Computed values

Formula  Space group  System  Theory  Remark  Work function [eV]  measured
strontium disilicide (SrSi₂)  P3̄m1  (112̄0)-oriented surface, 7.9-Å-thick slab  PBEsol  -  3.54  -
Al₂NiCo  P2₁  (100)-oriented surface, 9.1-Å-thick slab  optB88-vdW  -  4.49  -
VMn  Pm-3m  (110) surface, 4.1 Å film  LDA  doubtful  4.87  -
MgLi₂  Cmcm  (100)-oriented surface, 12.2-Å-thick slab  PBE  -  3.40  -
carbon (C)  -  substitutional boron (B_C) in a sheet, with 12.5% boron and +2% equibiaxial strain in the sheet plane  PBEsol  doubtful  5.61  -
GaScS₃  P3m1  sheet, 3-layer-thick film  PBE  doubtful  7.13  -
Ti₃CN₂  C2/m  (100)-oriented surface, 4.5-Å-thick slab  PBEsol  -  3.82  -
FeTeSe  Pmn2₁  (100)-oriented surface, 5.6-Å-thick slab  PBEsol  doubtful  4.82  -
W4Mo3  I4/mmm  (110) surface, 8.9 Å film  r²SCAN  -  4.78  -
rhombohedral antimony  -  (0001)-oriented surface, 11.1-Å-thick slab  PBE  -  4.41  Sb (rhombohedral, R-3m): work function = 4.6 eV
B2 RhY  -  (110)-oriented surface, 7.2-Å-thick slab  PBEsol  -  3.74  -
Ni₂BaAs₂  C2/m  (001)-oriented surface, 11.8-Å-thick slab  PBE  -  4.13  -
titanium nitride (TiN)  -  (110)-oriented surface, 7.4-Å-thick slab  r²SCAN  -  2.93  TiN (Fm-3m): work function = 3.74 eV
palladium diphosphide (PdP₂)  C2/c  (001)-oriented surface, 12.4-Å-thick slab  PBE  -  5.02  -
BiMg  P6̄m2  (112̄0)-oriented surface, 3.6-Å-thick slab  PBEsol  -  3.83  -
MoAsI  R3m  sheet, 5 layers  PBE+D3(BJ)  doubtful  5.32  -
WC-type NbN  P-6m2  (11-20) surface, 4.4 Å film  PBEsol  -  3.89  NbN (phase not stated): work function = 3.92 eV
PtSn  -  (10-10) film, about 7 Å thick, with Ge for the outermost Sn  LDA  doubtful  4.82  -
nickel gallium sulfide (NiGa₂S₄)  P3̄m1  sheet, 1-layer slab  rev-vdW-DF2  -  4.54  -
Fe5Co2  C2/m  (110) surface, 3.8 Å film  PBEsol  -  4.61  -
TiTaNbMo3  Cmm2  (010) surface, 9.1 Å film  LDA  -  4.83  -
SbRhS₄  -  bismuth atom occupying a sulfur lattice site (Bi_S) (next to 3 Rh) in a sheet, x_Bi = 6.25%  r2SCAN+D3(BJ)-ATM  doubtful  5.66  -
Al₅Ag₂Ni  Pmm2  (110)-oriented surface, 11.6-Å-thick slab  PBEsol  -  4.32  -
cubic magnesium stannide  -  (110)-oriented surface, 11.9-Å-thick slab  PBE+D3(BJ)  -  3.90  -
ordered PbS₀.₅Se₀.₅  R3̄m  (112̄0)-oriented surface, 6.5-Å-thick slab  PBE  -  4.33  -
hcp rhenium  -  (112̄0)-oriented surface, 9.7-Å-thick slab  WC  -  4.49  work function = 5.08 eV (single crystal, (11-20) face, clean surface, field emission)
Cu₂SrSb₂  P4/nmm  (100)-oriented surface, 6.8-Å-thick slab  r²SCAN  -  4.14  -
ordered Zn₀.₅Cd₀.₅O  -  (110) film, around 9 Å thick, {100} surface in the parent cubic setting, substitutional Sr on the outermost Cd sites  PBEsol  -  2.57  -
Bi2Te3-type indium(III) telluride  -  sheet, 3-layer-thick film  r2SCAN+D3(BJ)  -  5.41  -
B20 NiSi  P213  (001) surface, 8.9 Å film  PBE  -  4.72  NiSi (Pnma): work function = 4.82 eV
VCrCl6  -  sheet  WC  -  5.80  -
silicon carbide (SiC)  P6₃/mmc  (101̄0)-oriented surface, 10.0-Å-thick slab  PBE  -  5.99  SiC (alpha, P63mc): work function = 4.6 eV (300 K)